With r²SCAN, we obtain for Al₄Ni₃Fe in P4/mmm (remark: metallic, and in good metals electrons carry most of the heat) a ratio of bulk to shear moduli (K/G) of 1.91, a speed of longitudinal sound waves of 6.71 km s⁻¹, a sound velocity v_T (shear mode) of 3.73 km s⁻¹, a Debye velocity of 4.15 km s⁻¹, a θ_D of 540 K and a minimum lattice thermal conductivity κ_min of 1.5 W/m-K.

Calculations on PdIr₂Hf in P4/mmm with r²SCAN (remark: metallic, and in good metals electrons carry most of the heat) yield a ratio of bulk to shear moduli (K/G) of 1.84, a speed of longitudinal sound waves of 5.02 km s⁻¹, a sound velocity v_T (shear mode) of 2.82 km s⁻¹, a Debye velocity of 3.14 km s⁻¹, a θ_D of 375 K and a minimum lattice thermal conductivity κ_min of 0.96 W/m-K.

Calculations on AlPt₄Sc₂La in R-3m with r²SCAN (remark: metallic, and in good metals electrons carry most of the heat) yield a ratio of bulk to shear moduli (K/G) of 3.24, a speed of longitudinal sound waves of 3.70 km s⁻¹, a sound velocity v_T (shear mode) of 1.73 km s⁻¹, a Debye velocity of 1.95 km s⁻¹, a θ_D of 216 K and a minimum lattice thermal conductivity κ_min of 0.55 W/m-K.

With r2SCAN+rVV10, we obtain for Nb₄ZnTe₈ in F-43m a ratio of bulk to shear moduli (K/G) of 1.73, a speed of longitudinal sound waves of 3.87 km s⁻¹, a sound velocity v_T (shear mode) of 2.21 km s⁻¹, a Debye velocity of 2.46 km s⁻¹, a θ_D of 244 K and a minimum lattice thermal conductivity κ_min of 0.51 W/m-K.

Calculations on TaHf₂Ge₆ in C222 with r²SCAN (remark: metallic, and in good metals electrons carry most of the heat) yield a ratio of bulk to shear moduli (K/G) of 1.31, a speed of longitudinal sound waves of 5.14 km s⁻¹, a sound velocity v_T (shear mode) of 3.16 km s⁻¹, a Debye velocity of 3.49 km s⁻¹, a θ_D of 404 K and a minimum lattice thermal conductivity κ_min of 0.97 W/m-K.

Calculations on Au₂ScLa₂ in P4/mbm with r²SCAN (remark: metallic, and in good metals electrons carry most of the heat) yield a ratio of bulk to shear moduli (K/G) of 4.49, a speed of longitudinal sound waves of 3.17 km s⁻¹, a sound velocity v_T (shear mode) of 1.31 km s⁻¹, a Debye velocity of 1.49 km s⁻¹, a θ_D of 148 K and a minimum lattice thermal conductivity κ_min of 0.36 W/m-K.

Calculations on Ba(ClO₄)₂·3H₂O in P6₃/m with r²SCAN yield a ratio of bulk to shear moduli (K/G) of 2.66, a speed of longitudinal sound waves of 3.75 km s⁻¹, a sound velocity v_T (shear mode) of 1.87 km s⁻¹, a Debye velocity of 2.10 km s⁻¹, a θ_D of 281 K and a minimum lattice thermal conductivity κ_min of 0.84 W/m-K.

With r²SCAN, we obtain for Cu₅Mn in C2/m (remark: metallic, and in good metals electrons carry most of the heat) a ratio of bulk to shear moduli (K/G) of 2.58, a speed of longitudinal sound waves of 5.05 km s⁻¹, a sound velocity v_T (shear mode) of 2.55 km s⁻¹, a Debye velocity of 2.86 km s⁻¹, a θ_D of 372 K and a minimum lattice thermal conductivity κ_min of 1.1 W/m-K.

Calculations on Ga₄PtPdSc₂ in Amm2 with r²SCAN (remark: metallic, and in good metals electrons carry most of the heat) yield a ratio of bulk to shear moduli (K/G) of 2.18, a speed of longitudinal sound waves of 4.92 km s⁻¹, a sound velocity v_T (shear mode) of 2.63 km s⁻¹, a Debye velocity of 2.93 km s⁻¹, a θ_D of 341 K and a minimum lattice thermal conductivity κ_min of 0.86 W/m-K.

With r²SCAN, we obtain for TiTa4W in C2/m (remark: metallic, and in good metals electrons carry most of the heat) a ratio of bulk to shear moduli (K/G) of 2.71, a speed of longitudinal sound waves of 4.42 km s⁻¹, a sound velocity v_T (shear mode) of 2.20 km s⁻¹, a Debye velocity of 2.47 km s⁻¹, a θ_D of 283 K and a minimum lattice thermal conductivity κ_min of 0.73 W/m-K.

Calculations on In₉Mg₂Sr in P4/mmm with r²SCAN (remark: metallic, and in good metals electrons carry most of the heat) yield a ratio of bulk to shear moduli (K/G) of 3.51, a speed of longitudinal sound waves of 3.03 km s⁻¹, a sound velocity v_T (shear mode) of 1.38 km s⁻¹, a Debye velocity of 1.55 km s⁻¹, a θ_D of 157 K and a minimum lattice thermal conductivity κ_min of 0.37 W/m-K.

Calculations on AuBe5-type ZrNi5 in F-43m with r²SCAN (remark: metallic, and in good metals electrons carry most of the heat) yield a ratio of bulk to shear moduli (K/G) of 2.02, a speed of longitudinal sound waves of 6.13 km s⁻¹, a sound velocity v_T (shear mode) of 3.35 km s⁻¹, a Debye velocity of 3.74 km s⁻¹, a θ_D of 483 K and a minimum lattice thermal conductivity κ_min of 1.3 W/m-K. In the lab, it shows a Debye temperature of 485 K (AuBe5 type).

Calculations on K2ZnCr2O8·2H2O in C2/c with r²SCAN yield a ratio of bulk to shear moduli (K/G) of 1.92, a speed of longitudinal sound waves of 4.56 km s⁻¹, a sound velocity v_T (shear mode) of 2.53 km s⁻¹, a Debye velocity of 2.82 km s⁻¹, a θ_D of 365 K and a minimum lattice thermal conductivity κ_min of 1.0 W/m-K.

With r²SCAN, we obtain for ScCuBi₂S₅ in Cmc2₁ a ratio of bulk to shear moduli (K/G) of 1.27, a speed of longitudinal sound waves of 3.13 km s⁻¹, a sound velocity v_T (shear mode) of 1.94 km s⁻¹, a Debye velocity of 2.14 km s⁻¹, a θ_D of 224 K and a minimum lattice thermal conductivity κ_min of 0.48 W/m-K.

Calculations on BiSnNi₂ in Pmmn with r²SCAN (remark: metallic, and in good metals electrons carry most of the heat) yield a ratio of bulk to shear moduli (K/G) of 2.21, a speed of longitudinal sound waves of 4.20 km s⁻¹, a sound velocity v_T (shear mode) of 2.23 km s⁻¹, a Debye velocity of 2.49 km s⁻¹, a θ_D of 283 K and a minimum lattice thermal conductivity κ_min of 0.70 W/m-K.

With r²SCAN, we obtain for MgFe2 in P63/mmc (remark: metallic, and in good metals electrons carry most of the heat) a ratio of bulk to shear moduli (K/G) of 1.72, a speed of longitudinal sound waves of 5.73 km s⁻¹, a sound velocity v_T (shear mode) of 3.28 km s⁻¹, a Debye velocity of 3.64 km s⁻¹, a θ_D of 445 K and a minimum lattice thermal conductivity κ_min of 1.2 W/m-K.

With r²SCAN, we obtain for La3Pd2PtSn3 in P-62m (remark: metallic, and in good metals electrons carry most of the heat) a ratio of bulk to shear moduli (K/G) of 2.09, a speed of longitudinal sound waves of 4.08 km s⁻¹, a sound velocity v_T (shear mode) of 2.20 km s⁻¹, a Debye velocity of 2.46 km s⁻¹, a θ_D of 254 K and a minimum lattice thermal conductivity κ_min of 0.57 W/m-K.

With r²SCAN, we obtain for Al₅Cr₂Ti in I4/mmm (remark: metallic, and in good metals electrons carry most of the heat) a ratio of bulk to shear moduli (K/G) of 1.39, a speed of longitudinal sound waves of 7.33 km s⁻¹, a sound velocity v_T (shear mode) of 4.44 km s⁻¹, a Debye velocity of 4.91 km s⁻¹, a θ_D of 592 K and a minimum lattice thermal conductivity κ_min of 1.5 W/m-K.

Calculations on OsNdSi₃ in I4mm with r²SCAN (remark: metallic, and in good metals electrons carry most of the heat) yield a ratio of bulk to shear moduli (K/G) of 1.88, a speed of longitudinal sound waves of 5.33 km s⁻¹, a sound velocity v_T (shear mode) of 2.97 km s⁻¹, a Debye velocity of 3.31 km s⁻¹, a θ_D of 377 K and a minimum lattice thermal conductivity κ_min of 0.92 W/m-K.

Calculations on Ti₂YBa₃O₉ in P-3m1 with r²SCAN (remark: metallic, and in good metals electrons carry most of the heat) yield a ratio of bulk to shear moduli (K/G) of 1.83, a speed of longitudinal sound waves of 6.35 km s⁻¹, a sound velocity v_T (shear mode) of 3.57 km s⁻¹, a Debye velocity of 3.97 km s⁻¹, a θ_D of 489 K and a minimum lattice thermal conductivity κ_min of 1.3 W/m-K.

With r²SCAN, we obtain for In₂Ti₃Hf₃ in Pmmm (remark: metallic, and in good metals electrons carry most of the heat) a ratio of bulk to shear moduli (K/G) of 1.86, a speed of longitudinal sound waves of 4.29 km s⁻¹, a sound velocity v_T (shear mode) of 2.40 km s⁻¹, a Debye velocity of 2.67 km s⁻¹, a θ_D of 293 K and a minimum lattice thermal conductivity κ_min of 0.69 W/m-K.

Calculations on NaKO in P4/nmm with r²SCAN yield a ratio of bulk to shear moduli (K/G) of 2.23, a speed of longitudinal sound waves of 5.05 km s⁻¹, a sound velocity v_T (shear mode) of 2.68 km s⁻¹, a Debye velocity of 2.99 km s⁻¹, a θ_D of 352 K and a minimum lattice thermal conductivity κ_min of 0.90 W/m-K.

Calculations on cubic rubidium hexabromostannate with r2SCAN+rVV10 yield a ratio of bulk to shear moduli (K/G) of 1.90, a speed of longitudinal sound waves of 2.60 km s⁻¹, a sound velocity v_T (shear mode) of 1.44 km s⁻¹, a Debye velocity of 1.61 km s⁻¹, a θ_D of 149 K and a minimum lattice thermal conductivity κ_min of 0.30 W/m-K.

Calculations on Sr2GdCu2RuO8 in P4/mmm with r²SCAN yield a ratio of bulk to shear moduli (K/G) of 2.02, a speed of longitudinal sound waves of 6.09 km s⁻¹, a sound velocity v_T (shear mode) of 3.32 km s⁻¹, a Debye velocity of 3.71 km s⁻¹, a θ_D of 480 K and a minimum lattice thermal conductivity κ_min of 1.3 W/m-K.

With r2SCAN+U, we obtain for SnIn₂FeO₆ in P1 a ratio of bulk to shear moduli (K/G) of 2.82, a speed of longitudinal sound waves of 6.07 km s⁻¹, a sound velocity v_T (shear mode) of 2.98 km s⁻¹, a Debye velocity of 3.34 km s⁻¹, a θ_D of 432 K and a minimum lattice thermal conductivity κ_min of 1.3 W/m-K.

Calculations on SrLaNi8B2 in P6/mmm with r²SCAN (remark: metallic, and in good metals electrons carry most of the heat) yield a ratio of bulk to shear moduli (K/G) of 2.07, a speed of longitudinal sound waves of 5.62 km s⁻¹, a sound velocity v_T (shear mode) of 3.04 km s⁻¹, a Debye velocity of 3.40 km s⁻¹, a θ_D of 432 K and a minimum lattice thermal conductivity κ_min of 1.2 W/m-K.

With r²SCAN, we obtain for Mg2BN2Br in C2/c a ratio of bulk to shear moduli (K/G) of 2.40, a speed of longitudinal sound waves of 6.22 km s⁻¹, a sound velocity v_T (shear mode) of 3.22 km s⁻¹, a Debye velocity of 3.60 km s⁻¹, a θ_D of 431 K and a minimum lattice thermal conductivity κ_min of 1.1 W/m-K.

Calculations on SnRh₂Mg₄Ge in P-6m2 with r²SCAN (remark: metallic, and in good metals electrons carry most of the heat) yield a ratio of bulk to shear moduli (K/G) of 1.92, a speed of longitudinal sound waves of 5.29 km s⁻¹, a sound velocity v_T (shear mode) of 2.93 km s⁻¹, a Debye velocity of 3.27 km s⁻¹, a θ_D of 369 K and a minimum lattice thermal conductivity κ_min of 0.89 W/m-K.

Calculations on VInF₄ in C2/c with r2SCAN+U yield a ratio of bulk to shear moduli (K/G) of 1.55, a speed of longitudinal sound waves of 3.75 km s⁻¹, a sound velocity v_T (shear mode) of 2.21 km s⁻¹, a Debye velocity of 2.45 km s⁻¹, a θ_D of 297 K and a minimum lattice thermal conductivity κ_min of 0.75 W/m-K.

With r²SCAN, we obtain for Ru₃Sr₈N₈ in C2/m a ratio of bulk to shear moduli (K/G) of 1.94, a speed of longitudinal sound waves of 4.77 km s⁻¹, a sound velocity v_T (shear mode) of 2.63 km s⁻¹, a Debye velocity of 2.94 km s⁻¹, a θ_D of 325 K and a minimum lattice thermal conductivity κ_min of 0.77 W/m-K.

Calculations on Pt₂Sc in I4₁/amd with r²SCAN (remark: metallic, and in good metals electrons carry most of the heat) yield a ratio of bulk to shear moduli (K/G) of 2.27, a speed of longitudinal sound waves of 4.50 km s⁻¹, a sound velocity v_T (shear mode) of 2.37 km s⁻¹, a Debye velocity of 2.65 km s⁻¹, a θ_D of 311 K and a minimum lattice thermal conductivity κ_min of 0.80 W/m-K.

With r2SCAN+rVV10, we obtain for C₁₁H₁₅N₃O₅ in P-1 a ratio of bulk to shear moduli (K/G) of 2.76, a speed of longitudinal sound waves of 3.97 km s⁻¹, a sound velocity v_T (shear mode) of 1.96 km s⁻¹, a Debye velocity of 2.20 km s⁻¹, a θ_D of 319 K and a minimum lattice thermal conductivity κ_min of 1.0 W/m-K.